DFT results

1. LuBeF5 (P4/n): r2SCAN energy above the lowest-energy combination of other phases 44 meV per atom
2. WSF4 (I4mm): HSE06 calculated minimum direct band gap 4.73 eV